Computed values

Al<sub>7</sub>NAs<sub>6</sub> (R3, #146), Al-site Si (Si<sub>Al</sub>) (site 1 of 3), site fraction 1/21 by mBJ => calculated widest gap near the Fermi level 1.930 eV, calculated gap between filled and empty levels 0.000 eV
NbMo3 (Fm-3m), (110) surface, 11.2 Å film by SevenNet-0 (machine-learned potential) => surface energy 2.35 J/m2
GaAgCa<sub>2</sub>N (P2<sub>1</sub>/m, #11), (001) surface, 22.1 Å slab by vdW-DF-C09 => work function 1.41 eV
Hf2Zr3C2N3 (I4/mmm), (110) surface, 9.2 Å film by HSEsol (remark: doubtful: it includes the strain energy of another functional's geometry) => surface energy 1.76 J/m2
BaSeAsPO<sub>8</sub> (Cm, #8) by GGA-PBEsol => calculated band gap 2.46 eV
Fe<sub>2</sub>BaH<sub>6</sub> (P6/mmm, #191), (10-11) surface, 12.3 Å slab by GAM => net moment 0.60 μB/atom
Ni<sub>2</sub>Ir<sub>5</sub>Fe<sub>2</sub> (C2/m, #12) by PET-OMat-S (machine-learned potential) (remark: not the ground state) => lowest optical phonon at the zone centre (negative if imaginary) 92.14 cm⁻¹
InAgZr<sub>2</sub> (P4/mmm, #123), Ag-site Pd (Pd<sub>Ag</sub>), site fraction 1/8 by r²SCAN => density of states within about 0.4 eV of the Fermi level 0.750 states/eV per atom
ordered Sr<sub>0.8</sub>Ca<sub>0.2</sub>S (I4/mmm, #139), (100) surface, 6.3 Å slab by BLYP => ionization energy 3.53 eV
B1 KH, neutral native H interstitial (H<sub>i</sub>), in the potassium-rich limit, using a cell of 32 atoms by GGA-PBEsol => defect formation energy 1.68 eV
CmAs (Fm-3m, #225), (001) surface, 8.7 Å slab by GGA-PBEsol => mean distance to the nearest neighbour 2.874 Å, distance between the film's outermost nuclei 5.889 Å, shortest distance between two atoms 2.837 Å
MnLiNaS<sub>2</sub> (P1, #1), neutral Li antisite on the Na site (Li<sub>Na</sub>), supercell of 30 atoms by mBEEF => net spin moment of the cell 0.000 μB, largest spin moment on one atom 4.367 μB